The Cu<sub>Zr</sub> defect in baddeleyite (zirconium oxide) (charge 0, spin 1/2, about C1 symmetry, nucleus: Zr with 7 O at 2.08 to 2.18 Å, 2.08 Å from the atom with the most spin) was studied in PBEsol on HSE06 geometries (remark: hardly checked against measurements for such a metal; the isotropic part lacks core polarization), where its axial ⁹¹Zr hyperfine coupling b (A∥ = a + 2b) equals -0.36 MHz.